Hf2B3C (space group Imm2) by PET-OMAD-S (machine-learned potential) → K_0 244 GPa
Ba2AgAuO4 (space group C2/m) by MS0 → average volume per atom 17.9 A^3/atom
rock-salt SrO, (001) plane strained biaxially by +0.8% by HSE06+BSE → BSE refractive index at 589 nm 2.080; vs experimental value: unstrained SrO (rock-salt, Fm-3m): refractive index 1.87 (at 589 nm)
epsilon-Ti2N (space group P42/mnm), -3% biaxial strain in the (110) plane, other dimensions held by r²SCAN-L → density of states within about 0.2 eV of the Fermi energy 0.454 states/eV per atom, E_strained − E_unstrained 40.77 meV/atom, mean in-plane stress (negative in compression) -18.83 GPa
Ga₂Sb₂TeS₃Se₂ (space group P1) by HISS (remark: doubtful) → electron effective mass 0.37 m_e
Hf₃AuAl₃Si₂ (hafnium gold aluminum silicide) (space group P6̄2m) by rVV10 → heat of formation -0.44 eV/atom
Fr₆O₂IBr (space group P6̄m2) by GGA-PBEsol → average volume per atom 39.9 A^3/atom
Hf2VAu (space group P4/mmm) by rSCAN → mean Fermi velocity ⟨v_F⟩ 3.438 10⁵ m/s
Sn₃ScC₃N (space group Pm) by HSE → calculated minimum direct band gap 2.349 eV
InSe (space group I4/mmm) by GGA-PBEsol → density of states within about 0.2 eV of the Fermi energy 0.281 states/eV per atom, mean Fermi velocity ⟨v_F⟩ 3.845 10⁵ m/s
MgPbSSe (space group P4/mmm) by HSE → calculated VBM–CBM gap 0.00 eV
Bi₂Mg₂S₄BrCl (space group Cm) by GGA-PBEsol → calculated VBM–CBM gap 2.22 eV